We ran r2SCAN+SOC on the I$_\text{Se}$ defect (site 5 of 5) in Hg$_{6}$SSe$_{5}$ [P1, #1] (1 out of 10) (remark: doubtful: it includes the strain energy of another functional's geometry) and found that its substitution energy E$_{sub}$ is 0.2 eV.
When the Zn$_\text{Cr}$ defect in MgCr$_{2}$Te$_{4}$ [I4$_{1}$/amd, #141] (1 out of 8) is calculated with HSE06 (remark: doubtful: it includes the strain energy of another functional's geometry), the substitution energy E$_{sub}$ is 1.3 eV.
We ran HSE06 on the C$_\text{N}$ defect (next to 6 Ta) in Ta$_{2}$MoN$_{3}$ [P$\bar{6}$m2, #187] (1 out of 12) and found that its substitution energy E$_{sub}$ is 0.6 eV.
We ran vdW-DF-cx on Sb substituting for W in TaWS2Se2 [P3m1] (1 in 4) (remark: doubtful: it includes the strain energy of another functional's geometry) and found that its substitution energy E$_{sub}$ is 4.1 eV.
We ran r2SCAN+D3(BJ)-ATM on the Lu$_\text{Sc}$ defect in a sheet of scandium iodide (ScI$_{3}$) (1 out of 8) and found that its substitution energy E$_{sub}$ is -0.4 eV.
We ran HSE06 on the Ti$_\text{Cu}$ defect in triclinic copper tungstate [P$\bar{1}$, #2] (1 out of 4) (remark: not the ground state) and found that its substitution energy E$_{sub}$ is -5.2 eV.
We ran HSE06 on the Al$_\text{B}$ defect in CaB$_{12}$Sn [Fm$\bar{3}$m, #225] (1 out of 48) (remark: doubtful: the cell isn't fully relaxed) and found that its substitution energy E$_{sub}$ is 3.3 eV.
We ran r2SCAN on the Cd$_\text{Al}$ defect (site 2 of 2) in La$_{9}$Al$_{3}$N$_{2}$ [P$\bar{3}$m1, #164] (1 out of 6) and found that its substitution energy E$_{sub}$ is 0.2 eV.